According to r2SCAN+rVV10, PtTeSe (R3m) has an E$_{form}$ of -0.4 eV atom⁻¹.
According to r²SCAN, BaPd$_2$CdSn (P4/nmm) has a shear elastic modulus of 19 GPa and an elastic modulus of 52 GPa.
According to SCAN, Bi2Ir2O7 (Fd-3m) has a V/N of 12 Å³ per atom.
According to optB86b-vdW, CsLiYTe$_3$ (Cmcm) has an E$_{form}$ of -1.1 eV atom⁻¹.
According to r2SCAN with the coupling to phonons, ScNb$_4$C$_4$N (P3m1) has a Sommerfeld constant from r2SCAN with any spin-orbit coupling correction included of 17.47 mJ/(mol K²).
According to r²SCAN, CaCoGe (P4/nmm) has an E$_{form}$ of -0.4 eV atom⁻¹.
At the perturbation theory (r2SCAN) level, Ba3CeTe7 (Imm2) (temperature: 600, bands: hse06, carriers: holes, doping: 19) shows an electronic relative permittivity ε$_{el}$ provided to AMSET of 10.4.
According to r2SCAN, with independent particles, BaSrPtZn (R3m) has a film extinction coefficient at 193 nm of 0.94 and a film RI at 193 nm of 1.04.